First-principles data

Pd6SnSb in P4/mmm by r2SCAN → DOS(EF) (with SOC) 0.46 per eV per atom
orthorhombic potassium barium protactinium oxide KBa2PaO5 in Immm by r2SCAN → E above hull 40 meV per atom, E_coh 5.96 eV/atom, density 5.74 g/cm^3, SOC-corrected formation energy -3.135 eV/atom
orthorhombic erbium aluminum germanide Er2Al3Ge4 in Cmce by r2SCAN → avg. Im ε_inter for λ from 800 to 2500 nm 42
monoclinic C6H8ClCuN2 in C2/c by r2SCAN+rVV10 → in-plane me* 16 mₑ, electron DOS effective mass 13 mₑ, effective density of states in the conduction band at room temperature 1.2e+21 cm^-3, E_CB2 − E_CB1 0.00 eV, m*_DOS,h 20 mₑ, valence band effective density of states Nv at room temperature 2.3e+21 cm^-3
tetragonal MgHf4Ir5 intermetallic in P4/mmm by r2SCAN → average QTAIM atomic volume of Mg 5.2 Å3, average QTAIM atomic volume of Hf 12.1 Å3, average QTAIM atomic volume of Ir 23.2 Å3
trigonal Cs2Sn(NH2)6 in P-3 by r2SCAN+rVV10 → NN N–H separation 1.02 Å, NN Sn–N separation 2.19 Å, NN Cs–N separation 3.14 Å
Ca4Au3 in R-3m by r2SCAN → volume 26.6 Å³ per atom
hexagonal scandium zinc germanide Sc2Zn6Ge3 in P-62m by r2SCAN → average Sc Bader charge 1.55 e, average Zn Bader charge 0.03 e, average Ge Bader charge -1.09 e
trigonal WMo2Te2Se4 in P3m1 by r2SCAN+rVV10 → electron DOS effective mass 2.2 mₑ, effective density of states in the conduction band at room temperature 8e+19 cm^-3, E_CB2 − E_CB1 0.01 eV, mh* 0.87 mₑ, m*_DOS,h 1.7 mₑ, valence band effective density of states Nv at room temperature 5.5e+19 cm^-3
orthorhombic SnSb2Te4 in Cmcm by HSE06 → calculated energy band gap 0.22 eV
rhombohedral Co3Sb4O6F6 in R3 by r2SCAN+U → hydrostatic pressure coefficient of the energy gap 0.1 meV/GPa, calculated change in band gap per unit volumetric strain -0.01 eV, calculated rate of change of the minimum vertical gap with the natural logarithm of volume -0.01 eV, normalized volume derivative of the magnetic moment, (V/M)(dM/dV) 0.02, hydrostatic bulk modulus 70.8 GPa
orthorhombic cesium beryllium chromium sulfide CsBeCrS3 in Cmcm by r2SCAN → Be quadrupolar coupling magnitude 0.330 MHz, maximum beryllium nuclear quadrupole resonance (NQR) frequency 0.170 MHz, electric field gradient Vzz at Cr 3.49 ×10²¹ V/m², (Vxx − Vyy)/Vzz at the Cr site 0.32, Cr quadrupolar coupling magnitude 12.7 MHz, maximum chromium nuclear quadrupole resonance (NQR) frequency 6.44 MHz
tetragonal MgHf3Ru4 intermetallic in P4/mmm by r2SCAN → volume-normalized absorption cross section of a small nanosphere in water (400–700 nm) 11 μm²/μm³, volume-normalized absorption cross section of a small nanosphere in water (700–1350 nm) 7.7 μm²/μm³
orthorhombic bismuth scandium iridium oxide BiSc2IrO8 in Cmmm by r2SCAN shifted to the HSE06 gap → n (E ∥ a, λ = 589 nm) 3.03, RI at 589 nm (along b) 2.56, real part of the refractive index for E ∥ c at 589 nm 3.14
tetragonal SrZrTiIr2 intermetallic in I-4m2 by r2SCAN → real part of the dielectric function at 633 nm 4.9, imaginary dielectric function ε2(633 nm) 16
NiTiF6 in R-3 by HSE06 → calculated minimum direct band gap 5.11 eV
monoclinic neodymium zinc manganese oxide Nd2ZnMnO6 in C2/m by r2SCAN+U → net magnetic moment excluding 4f moments 0.00 μB per formula unit
YCo4Ga in F-43m by r2SCAN → volume 14.0 Å³ per atom
Li2SrVCl6 in R3 by r2SCAN+U shifted to the HSE06 gap → long-wavelength refractive index 1.71, optical permittivity ε_opt 2.91, 589 nm refractive index 1.73, optical birefringence (λ → ∞) 0.004, birefringence at 589 nm 0.004, constringence 48
triclinic C12H11NO7 in P-1 by r2SCAN+rVV10 → effective mass of holes at 3° to the b-axis 2.7 mₑ, hole effective mass at 14° from the normal to the bc plane 15 mₑ
trigonal Sn3Sb2Se6 in P-3 by r2SCAN+rVV10 → imaginary part of the interband dielectric function at 3 eV 21, imaginary part of the interband dielectric function at 5 eV 7.9
monoclinic rubidium cerium uranium selenide Rb3Ce2USe6 in C2/m by r2SCAN+rVV10 → E_VBM − E_VBM(opposite spin) 2.11 eV, spin splitting between the conduction band edges 0.25 eV
monoclinic Sc6SiSe2S3 in C2/m by r2SCAN → color coordinate L* 61, colour parameter a* -4, colour coordinate b* -3, CIELAB chroma 5
hexagonal Hf3Zr3GaBi2 intermetallic in P-62m by r2SCAN → volume 22.4 Å³ per atom